Calculated properties

According to ωB97M-V/C-PCM//B3LYP-D4, the aqueous cleavage of the B-N bond of B(OH)2-NHBH2 (a cluster model of boron nitride) by HF2⁻ (3 additional explicit H₂O, etchant at 1 mol L⁻¹, associative reaction path) (remark: this method missed its lab check) has a Δ‡G at 25 °C (greatest increase from the reactants or any preceding local minimum) of 67.9 kJ mol⁻¹ and a log10(k_Eyring/s⁻¹) per bond at 25 °C with 1 mol/L etchant of 0.9. At the DFT (r2SCAN) level, a Ga atom (bonded to 4 O; 2.43 Å from the defect) at an O vacancy holding one H (charge -1; as H on metal; the missing O was bonded to 3 Ga; nearest metals Ga at 1.9 Å, Ga at 2.4 Å, Ga at 2.5 Å, Ga at 2.7 Å and Zn at 3.4 Å) in amorphous phase of InGaZnO4 (3 K/ps quench) (remark: such values missed their lab check; a learned potential made the glass; it may ionize in a larger cell; metals trap two of the electrons, and in HSE06 such forms are almost never as stable as charge +1) shows a gallium-71 quadrupolar coupling C_Q of 17.9 MHz and a η_Q of 0.84. At the RPBE level, CaPt2Ge2 (P4/nmm) (remark: the lattice has imaginary phonons at 295 K in one or more functionals) shows a unit-cell parameter a of 4.3862 angstrom and a lattice constant c of 10.3048 angstrom. According to B2GP-PLYP-D3(BJ)//ωB97X-D3(BJ), the gas-phase dissociative ionization e⁻ + ZnMe(OtBu) → ZnMe⁺ + OtBu + 2 e⁻ (remark: not checked against measurements) has a thermodynamic threshold (T = 0 K) of 11.14 eV. At the ωB97M-V//r2SCAN+rVV10 level, H2 adsorbed on amorphous Si3N4 with 4.3 NH2 and 4.3 NH per nm², carrying the product of Ru(tmm)(CO)3 → Ru(tmm)(CO)2* + CO (supercell area of 1.16 nm²) (remark: not checked against measurements; one patch of a glass that a learned potential made; the slab has a lower form) shows an adsorption energy for molecular (undissociated) adsorption, negative if favorable of -0.11 eV. At the DFT (r2SCAN) level, an O atom (bonded to 3 Ga; 3.02 Å from the defect) at an O vacancy (charge +2; the missing O was bonded to 3 Ga; nearest metals Ga at 2.2 Å, Ga at 2.4 Å, Ga at 2.7 Å, Ga at 3.4 Å and Ga at 3.5 Å) in amorphous Ga2O3 (remark: such values missed their lab check; a learned potential made the glass) shows an electric quadrupole coupling constant C_Q of the O-17 nucleus of 5.06 MHz and a η_Q of 0.65. According to r2SCAN ΔSCF on r2SCAN+rVV10 geometries, a C atom (bonded to 2 C and N, and to W of the surface) of intact adsorbed aniline on bare W(110) (coverage 0.88 per nm²) (remark: not checked against measurements) has a core-level C 1s binding-energy shift (relative to C bonded to N and 2 C in gaseous aniline, after adding the adsorbate-free surface's work function) of -0.62 eV, an initial-state part of the C 1s shift (relative to C bonded to N and 2 C in gaseous aniline, after adding the adsorbate-free surface's work function) of 2.42 eV and a final-state (screening) part of the C 1s shift (relative to C bonded to N and 2 C in gaseous aniline, after adding the adsorbate-free surface's work function) of -3.04 eV. According to ωB97M(2)//PBE0-D3(BJ), the gas-phase reaction Al(N(CH3)2)2(EtCp) → Al(cyclo[C(CH2CH2)CHCHCHCH])(N(CH3)2) + HN(CH3)2 (remark: not checked against measurements) has a ΔH_rxn at 298 K of 137.5 kJ mol⁻¹. According to RPBE on rescaled r2SCAN geometries, Br bound to the Al vacancy in nickel monoaluminide (Pm-3m) (Br with 8 Ni and 6 Al neighbors, incl. vacancy formation, μ_Br from HBr with H2 released, μ_Al from pure Al) (remark: not checked against measurements) has a solution energy E_sol excluding zero-point energy of 4.75 eV and a heat of solution with the ZPE correction calculated in r2SCAN of 4.74 eV. According to ωB97M(2) with measured sublimation enthalpies, the reaction Ru(cymene)(tmm)(g) + 14 NH3(g) → Ru(s) + 14 HCN(g) + 24 H2(g) (cymene: p-cymene, tmm: trimethylenemethane) (remark: the same calculation in ωB97M-V missed its lab check) has a reaction enthalpy at 298 K of 25.30 eV. According to optB88-vdW//r2SCAN+rVV10, the reaction O-H* + Ru(cymene)(chd) → O-Ru(cymene)(chd·H)* (Ru(cymene)(chd) = (1,3-cyclohexadiene)(p-cymene)ruthenium) on amorphous Al2O3 film surface with an areal OH density of 7.2/nm² (supercell area of 1.11 nm²) (remark: r2SCAN+rVV10 missed its lab check on barriers; a lower path may exist; crowded by its periodic images; includes a surface proton's move; one patch of a glass that a learned potential made; the saddle may be that of another motion; the slab has a lower form) has an activation barrier relative to the adsorbed state of 0.92 eV. At the ωB97M-V//PBE0-D3(BJ) level, the gas-phase reaction CH3NC(CH3)NCH2 → CH3C(N)NCH2 + CH3 (remark: not checked against measurements) shows a ΔH_rxn at 298 K of 317.4 kJ mol⁻¹. At the DD-PBE0 on HSE06 geometries level, Ge on Si's site in alpha-quartz SiO2 (P3221) (charge -1, spin 1/2, about C1 symmetry, nucleus: O with 1 Si at 1.59 Å and 1 Ge at 1.80 Å, 1.8 Å from the atom with the most spin) (remark: a lower, rearranged state exists) shows an isotropic ¹⁷O hyperfine constant A_iso of -39.4 MHz, an anisotropic part b of the ¹⁷O hyperfine interaction (A∥ = a_iso + 2b) of -4.51 MHz, a ¹⁷O nuclear quadrupole coupling e²Qq/h of -5.86 MHz and a spin-up minus spin-down electron count in the atom's Voronoi cell of 0.027 electrons. According to r2SCAN ΔSCF on r2SCAN+rVV10 geometries, a C atom (in C8H24N4Zr; bonded to 3 H and N; one of 8 alike) of reacted Zr(NMe2)4 (split into C6H18ClN3Zr (with Cl from the slab, with no bond to the surface) and C2H6N (on Si)) on dimerized Si(100) (2×1) with a monolayer of Cl, one on each dimer atom (surface coverage 0.85 nm⁻²) (remark: its lab check passed, but had no case like this; other products may be lower) has a C 1s binding energy (referenced to the vacuum level of the adsorbate-free surface, calibrated to one measured line) of 291.01 eV. According to DFT (r2SCAN), an O atom (bonded to 2 Ga and 2 Zn; 2.96 Å from the defect) at an O vacancy (charge +2; the missing O was bonded to 2 Ga and 2 Zn; nearest metals Ga at 2.1 Å, Zn at 2.4 Å, Zn at 2.8 Å, Ga at 3.0 Å and Zn at 3.4 Å) in amorphous oxide of Ga and Zn in the atomic ratio 1:2 (remark: not checked against measurements; a learned potential made the glass; includes a lasting rearrangement of the glass; without the cell's charged background, about 0.2 eV higher per unit of positive charge; with the core hole its sign may differ) has an initial-state O 1s binding energy relative to the average for oxygen in the defect-free film of 0.82 eV and an initial-state ΔBE(O 1s) vs. the same atom without the defect of 0.18 eV. At the r2SCAN-D4/SMD//B3LYP-D4 level, the aqueous oxidation of the Si-Si bond of Si(GeH3)(SiH3)(OH)-SiH3 (a cluster model of SiGe) by HO2⁻ (3 further explicit waters, etchant at 1 mol/L, multistep oxidation) (remark: this method missed its lab check; the change with temperature is unreliable) shows a log10(k_Eyring/s⁻¹) per bond at 80 °C with 1 mol/L etchant of 7.1. According to DFT (r2SCAN), a Zn atom (bonded to 4 O; 3.25 Å from the defect) at interstitial H (charge -1; as H on metal; nearest metals Ga at 1.6 Å, Ga at 2.1 Å, Ga at 3.0 Å, Ga at 3.1 Å and Zn at 3.3 Å) in amorphous oxide of Ga and Zn in the atomic ratio 5:1 (remark: not checked against measurements; a learned potential made the glass; usually not the lowest form at this charge; includes a lasting rearrangement of the glass; without the cell's charged background, about 0.2 eV higher per unit of positive charge; with the core hole its sign may differ) has an initial-state Zn 1s binding energy relative to the average for zinc in the defect-free film of 0.35 eV and an initial-state ΔBE(Zn 1s) vs. the same atom without the defect of 0.07 eV. According to one-shot HSE06 on r2SCAN+rVV10 orbitals and geometries, a free-standing (011) slab of polar orthorhombic (Pca21) ZrO2 with 4 cation layers (polar c axis, 1×2 supercell, 1 O²⁻ added to the positive surface and as many removed from the negative surface per 76 Å² cell, surfaces labeled by the as-cut polarization) (remark: not checked against measurements) has a parent bulk phase energy with the monoclinic (P21/c) bulk set to zero of 62.4 meV per cation. At the ωB97X-D3(BJ) level, gaseous ZrCl4(PH3)⁺ (doublet, cation of: tetrachloro(phosphine)zirconium) shows a maximum Hirshfeld N_α − N_β on one Cl atom of 0.21 and a Hirshfeld spin population of the coordinated phosphine of 0.64. At the r2SCAN-D4/SMD//B3LYP-D4 level, Si–C bond cleavage in the SiC or SiCO cluster model Si(OH)3-CH2SiH3 by F⁻ in aqueous solution (2 additional explicit H₂O, etchant at 1 mol L⁻¹, associative reaction path) (remark: this method missed its lab check) shows a Δ‡G at 25 °C (greatest increase from the reactants or any preceding local minimum) of 116.4 kJ mol⁻¹ and a log10(k_Eyring/s⁻¹) per bond at 25 °C with 1 mol/L etchant of -7.6. At the r2SCAN+rVV10 level, one CO molecule in a-SiCN:H with 39 at.% H (modeled as Si36N22C28H54) (at the transition state in the bottleneck of one simulation cell, centered 2 Å from the nearest atom of the unperturbed glass, shortest contact C···H 2.14 Å) (remark: the glass is a bond-switching model; for the intact gas, which may also react with the glass) shows a highest harmonic normal-mode frequency of the gas species with the glass network fixed of 2120 cm⁻¹, a 2nd highest guest harmonic frequency in the frozen-host approximation of 230 cm⁻¹, a 3rd highest harmonic vibrational wavenumber of the guest in the rigid glass of 200 cm⁻¹, a 4th highest harmonic frequency of the guest (host atoms fixed) of 200 cm⁻¹ and a 5th highest harmonic frequency of the guest (host atoms fixed) of 120 cm⁻¹. According to r2SCAN ΔSCF on r2SCAN+rVV10 geometries, an N atom (bonded to 2 C, and to Ta of the surface) of intact adsorbed pyridine on clean cubic TaN(100) in a distorted geometry (surface coverage 0.65 nm⁻²) (remark: not checked against measurements; the thin slab distorts; the surface is metastable, as it has a lower form; the slab is probably too thin, so it may be 0.4 eV off) has a core-level N 1s binding-energy shift (relative to N bonded to 2 C in gaseous pyridine, after adding the adsorbate-free surface's work function) of -2.96 eV, an initial-state part of the N 1s shift (relative to N bonded to 2 C in gaseous pyridine, after adding the adsorbate-free surface's work function) of -0.11 eV and a final-state (screening) part of the N 1s shift (relative to N bonded to 2 C in gaseous pyridine, after adding the adsorbate-free surface's work function) of -2.85 eV. According to PBEsol on r2SCAN+rVV10 geometries, a free-standing (100) film of 8 cation layers cut from polar orthorhombic (Pca21) HfO2 (polar axis c, with 2 × (O replaced by 2 F) on each face per 25 Å² cell) (remark: not checked against measurements) has a surface energy per unit area (mean of both faces, relative to the crystal and free HF and H2O at 0 K) of -1.02 J/m², a formation energy relative to bulk monoclinic P21/c and gas-phase HF and H2O at 0 K of -140.4 meV per cation, a parent bulk phase energy with the monoclinic (P21/c) bulk set to zero of 60.0 meV per cation, a surface reaction energy for HF on the bare film, per O swapped for 2 F with H2O eliminated (negative if downhill) of -2.093 eV and an abs(E_vac(top face) − E_vac(bottom face)) of 0.00 eV. At the transition-state theory on PBE0-D3(BJ) with Lindemann falloff level, the gas-phase reaction Al(N(CH3)2)F2 → AlHF2 + CH3NCH2 (remark: the same calculation in ωB97M-V missed its lab check on main-group rates; the saddle lies below the separated products) shows a log10 of the pressure-dependent rate constant in s⁻¹ at 300 °C and 100 Pa of N2 of -1.2.